Computed values

compound; system; functional; d(Hf–Br) [Å]; Hf–N(surf) bond length [Å]; z − z(top heavy atom of the adsorbate-free surface) [Å]
bare TiN(100); Hf atom (bonded to 4 Br, and to N of the surface) of intact adsorbed HfBr4, coverage 0.86 per nm²; r2SCAN+rVV10; 2.60; 2.03; 2.2